## gaseous CoH(Me-amd), Me-amd: N,N'-dimethylacetamidinate
ωB97M-V//ωB97X-D3(BJ) results
multiplicity of the most stable spin state: 4

## gaseous W(OH)4Br
ωB97M-V//ωB97X-D3(BJ) results
multiplicity of the most stable spin state: 2

## gaseous RuH(hfac)(CO)2⁺, cation of: dicarbonyl(hexafluoroacetylacetonato)hydridoruthenium
ωB97M-V//ωB97X-D3(BJ) results
ground state multiplicity M: 2

## gaseous CoCp(PF3)⁺, cation of: (cyclopentadienyl)(trifluorophosphine)cobalt
ωB97M-V//ωB97X-D3(BJ) results
remark: a ground state's spin is unsure
ground state multiplicity M: 4

## gaseous PtMe2(PMe3)⁺, cation of: dimethyl(trimethylphosphine)platinum
ωB97M-V//ωB97X-D3(BJ) results
ground state multiplicity M: 2